orthorhombic KPbF2Br (Cmcm, no. 63), (100) face, film thickness 5.9 Å
functional: PBEsol
CBM depth below vacuum: 2.59 eV

Ga4AlAs4Sb (R3m), (11-20) surface, 4.1 Å film
functional: LDA
CBM depth below vacuum: 3.79 eV

Hf2ZrS2Se4, neutral antisite S on the Se sublattice (next to 2 Hf and 1 Zr) in a sheet, cell size N_atoms = 27
functional: r²SCAN
CBM depth below vacuum: 5.06 eV

orthorhombic RbInPo (Cmcm, no. 63), (110) face, film thickness 8.9 Å
functional: HSE03
remark: doubtful: this k-mesh is coarse for a metal
CBM depth below vacuum: 3.65 eV

monoclinic Ge6SiC (Cm, no. 8), (010) face, film thickness 3.8 Å
functional: HISS
CBM depth below vacuum: 4.19 eV

rhombohedral BaMoF6 (R-3m, no. 166), (11-20) face, film thickness 7.5 Å
functional: BEEF-vdW
CBM depth below vacuum: 5.23 eV

SrCO3 (Ama2), (110) surface, 10.7 Å film
functional: r²SCAN
CBM depth below vacuum: 0.90 eV

orthorhombic ZnO (Pbca, no. 61), (010) face, film thickness 9.6 Å
functional: PBEsol
CBM depth below vacuum: 4.77 eV
measured: ZnO (P63mc): electron affinity = 4.35 eV (approximate)

α-cristobalite SiO2, (001) face, film thickness 7.0 Å
functional: PBEsol
CBM depth below vacuum: 4.51 eV
measured: SiO2 (amorphous): electron affinity = 0.9 eV (300 K, approximate)

CsAlTe2 (I4/mcm), (100) surface, 13.4 Å film
functional: rVV10
CBM depth below vacuum: 3.19 eV

monoclinic Sn4SeTe3 (P2/c, no. 13), (010) face, film thickness 8.8 Å
functional: optB88-vdW
CBM depth below vacuum: 4.06 eV

orthorhombic MoSSe (Pmmn, no. 59), freestanding sheet, 1-layer
functional: r²SCAN+D3(BJ)
CBM depth below vacuum: 4.17 eV

monoclinic Ba2GaSnAs (P2_1/m, no. 11), (010) face, film thickness 4.6 Å
functional: PBEsol
CBM depth below vacuum: 2.59 eV

Mg2Cd2STe3 (Cm), (010) surface, 6.7 Å film
functional: r²SCAN+D4
CBM depth below vacuum: 3.36 eV

monoclinic Ag2ZnIn2S5 (Cm, no. 8), (010) face, film thickness 7.9 Å
functional: HSE06
CBM depth below vacuum: 4.21 eV

monoclinic MgSnAt4 (C2/m, no. 12), freestanding sheet, 2 layers thick
functional: r²SCAN+rVV10
CBM depth below vacuum: 3.41 eV

rhombohedral MgHg3Te4 (R3m, no. 160), (11-20) face, film thickness 6.9 Å
functional: PBEsol+D3(BJ)
CBM depth below vacuum: 3.68 eV

Mg3ZnO4 (Cm), (010) surface, 4.9 Å film
functional: LDA
CBM depth below vacuum: 3.39 eV

Ba2AuSb (Fm-3m), (110) surface, 5.7 Å film
functional: r²SCAN+D3(BJ)
CBM depth below vacuum: 2.38 eV

rhombohedral Zn5S2SeTe2 (R3m, no. 160), (11-20) face, film thickness 8.1 Å
functional: HSE06
CBM depth below vacuum: 3.21 eV

monoclinic CsTlTeSe2 (C2/m, no. 12), (010) face, film thickness 8.1 Å
functional: r²SCAN+SOC
CBM depth below vacuum: 3.63 eV

trigonal Cd3STe2 (P3m1, no. 156), (11-20) face, film thickness 8.9 Å
functional: PBEsol
CBM depth below vacuum: 4.06 eV

tetragonal In5P2As3 (I-4m2, no. 119), (100) face, film thickness 8.5 Å
functional: HSE06
CBM depth below vacuum: 3.81 eV

tetragonal Cs2OsO2Cl4 (I4/mmm, no. 139), (100) face, film thickness 14.4 Å
functional: r²SCAN
CBM depth below vacuum: 4.38 eV

CaC4O4 (I41/amd), (110) surface, 9.7 Å film
functional: TASK
CBM depth below vacuum: 2.81 eV

SrPO3F (P21/c), (001) surface, 3.4 Å film
functional: PBEsol
CBM depth below vacuum: 1.79 eV

barite-type KBF4, (100) face, film thickness 4.3 Å
functional: r²SCAN+rVV10
CBM depth below vacuum: 0.79 eV

monoclinic Ca2V2O7 (C2/m, no. 12), (110) face, film thickness 11.2 Å
functional: HISS
CBM depth below vacuum: 2.76 eV

GeO (Pmn21), sheet, 4 layers
functional: TASK
CBM depth below vacuum: 3.06 eV

hexagonal Ca2Cu2PAs (P-6m2, no. 187), (11-20) face, film thickness 4.1 Å
functional: N12-SX
CBM depth below vacuum: 2.42 eV

tetragonal LaVNiP2 (I-4m2, no. 119), (100) face, film thickness 7.6 Å
functional: r²SCAN
CBM depth below vacuum: 3.83 eV

Al5P2AsSb2 (R3m), (11-20) surface, 4.1 Å film
functional: GAM
CBM depth below vacuum: 3.46 eV